{"compound": "VPd3", "space_group": "Pm-3m, No. 221", "system": "under biaxial strain of +1% in the (001) plane, other dimensions fixed", "method": "WC", "total magnetic moment per atom [μB per atom]": 0.32}
{"compound": "Co3Ni4", "space_group": "I4/mmm, No. 139", "system": "external pressure of 2 GPa", "method": "PBEsol", "total magnetic moment per atom [μB per atom]": 1.03}
{"compound": "K2BaIrO4", "space_group": "I-4m2, No. 119", "system": "-2% (001) biaxial strain", "method": "r2SCAN", "total magnetic moment per atom [μB per atom]": 0.00}
{"compound": "Ir2CoAl4", "space_group": "P4/mmm", "system": "on the lattice of Cu2CoAl4", "method": "PBEsol", "total magnetic moment per atom [μB per atom]": 0.04}